[r²SCAN+SOC] FeSi in Pm-3m, holes (remark: The undoped crystal's own electrons and holes change the coefficient by 10 μV/K or more up to 10²¹ per cm³ at 300 K, up to 10²¹ at 600 K and up to 10²¹ at 900 K, and the second set's often at heavier doping and lower temperature too. Those values hang on the overlap, and on giving electrons and holes the same relaxation time): Seebeck coefficient at 600 K and a carrier concentration of 1e+18 cm⁻³ = 21 μV K⁻¹, Seebeck coefficient at 600 K and a carrier concentration of 1e+19 cm⁻³ = 22 μV K⁻¹, Seebeck coefficient at 600 K and a carrier concentration of 1e+20 cm⁻³ = 24 μV K⁻¹, Seebeck coefficient at 600 K and a carrier concentration of 1e+21 cm⁻³ = 32 μV K⁻¹
[r2SCAN meta-GGA] ordered Cd0.5Zn0.5S in #115: maximum longitudinal piezoelectric coefficient e33* = 0.27 C m⁻², longitudinal d_max = 4.0 pC/N, largest shear component of the piezoelectric strain tensor = 7.7 pC/N, magnitude of the hydrostatic piezoelectric coefficient dh = 0.0 pC/N, maximum longitudinal piezoelectric voltage coefficient g33* = 48.8 mV m/N, maximum k_t² = 0.8 %
[r2SCAN meta-GGA] O13P3RhSi2 in #150 (remark: signs depend on the cell's orientation): piezoelectric polarisation per unit strain, e11 = 0.02 C m⁻², piezoelectric polarisation per unit strain, e14 = 0.02 C m⁻²
[r²SCAN+rVV10 and r²SCAN] ordered In0.5Al0.5Sb in #122: largest squared electromechanical coupling factor for thickness-shear vibration = 0.2 %, maximum effective transverse piezoelectric coefficient e31,f = 0.10 C m⁻², maximum energy harvesting figure of merit = 0.1 GPa
[r²SCAN and r²SCAN+rVV10] HgMg3Se4 in #215: high-frequency relative permittivity = 5.33, ionic dielectric constant = 3.88, RI = 2.31, Δn = 0.000, sub-bandgap reflectance = 0.156, αel = 30.1 Å³ per formula unit
[r²SCAN+rVV10] In2Se3 in #167: vibrational free energy F_vib at T = 50 K = 23 meV atom⁻¹, vibrational free energy F_vib at T = 100 K = 17 meV atom⁻¹, vibrational free energy F_vib at T = 200 K = -8 meV atom⁻¹, vibrational free energy F_vib at T = 298 K = -45 meV atom⁻¹, vibrational free energy F_vib at T = 600 K = -201 meV atom⁻¹, vibrational free energy F_vib at T = 1000 K = -469 meV atom⁻¹
[r²SCAN+rVV10] BaAg2Te2 in Pnma: Ag–Te nearest-neighbor distance = 2.79 Å, Ba–Te nearest-neighbor distance = 3.46 Å
[r²SCAN+rVV10] AsBiSr3 in #59, calculated at 300 K: size of cubic forces relative to harmonic forces in per cent for classical thermal motion = 19, four-phonon percentage of the total scattering rate of heat-carrying phonons = 20, off-diagonal contribution to lattice thermal conductivity in percent = 18
[r²SCAN+SOC] Al6Ge5 in #167, holes (remark: The undoped crystal's own electrons and holes change the coefficient by 10 μV/K or more up to 10¹⁸ per cm³ at 600 K and up to 10¹⁹ at 900 K, and the second set's often at heavier doping and lower temperature too. Those values, of which some even have their sign reversed, hang on the gap, and on giving electrons and holes the same relaxation time. r2SCAN usually makes a gap too narrow. HSE06 gives these bands a gap of 0.78 eV): Seebeck coefficient at 600 K and a carrier concentration of 1e+18 cm⁻³ = 482 μV K⁻¹, Seebeck coefficient at 600 K and a carrier concentration of 1e+19 cm⁻³ = 360 μV K⁻¹, Seebeck coefficient at 600 K and a carrier concentration of 1e+20 cm⁻³ = 196 μV K⁻¹, Seebeck coefficient at 600 K and a carrier concentration of 1e+21 cm⁻³ = 111 μV K⁻¹
[r²SCAN+rVV10] TlSmS2 in R-3m, at 300 K: phonon thermal conductivity along the a axis = 2.3 W/mK, κL along b = 2.3 W/mK, lattice thermal conductivity along the c axis = 1.4 W/mK
[r2SCAN meta-GGA] defect stannite Ga2Se4Zn: rms thermal displacement of Zn atoms parallel to c at 298 K = 0.107 Å, rms vibrational amplitude of zinc in a direction perpendicular to c at 298 K = 0.115 Å, rms thermal displacement of Ga atoms parallel to c at 298 K = 0.103 Å, rms vibrational amplitude of gallium in a direction perpendicular to c at 298 K = 0.096 Å, rms thermal displacement of Se atoms parallel to c at 298 K = 0.096 Å, rms vibrational amplitude of selenium in a direction perpendicular to c at 298 K = 0.098 Å
[r²SCAN+U+rVV10 and HSE06] pyrochroite Mn(OH)2 in P-3m1: vibrational frequency with the highest IR intensity = 416 cm-1, integrated IR intensity (strongest peak) = 936 km/mol, combined IR intensity of all vibrational modes = 2111 km/mol, ωLO,max = 3782 cm-1
[r2SCAN meta-GGA] PtSnSe in P213 (remark: signs depend on the cell's orientation): piezoelectric polarisation per unit strain, e14 = -0.05 C m⁻²
[HSE06+SOC] ZnSiP in C2/m: intrinsic carrier concentration ni at T = 300 K = 6.6e+15 cm^-3, intrinsic carrier concentration ni at T = 600 K = 6.3e+17 cm^-3, intrinsic carrier concentration ni at T = 900 K = 4e+18 cm^-3
[r²SCAN+SOC] O6P2Pd in #53, electrons (remark: The electrons are so heavy that they may hop rather than move in bands, which the calculation assumes): Seebeck coefficient at 600 K and a carrier concentration of 1e+18 cm⁻³ = -795 μV K⁻¹, Seebeck coefficient at 600 K and a carrier concentration of 1e+19 cm⁻³ = -597 μV K⁻¹, Seebeck coefficient at 600 K and a carrier concentration of 1e+20 cm⁻³ = -398 μV K⁻¹, Seebeck coefficient at 600 K and a carrier concentration of 1e+21 cm⁻³ = -198 μV K⁻¹
[r²SCAN+rVV10] Al2BaSe4 in #66, calculated at 300 K: frequency at 50% cumulative lattice thermal conductivity = 41 cm-1, frequency at 90% cumulative lattice thermal conductivity = 151 cm-1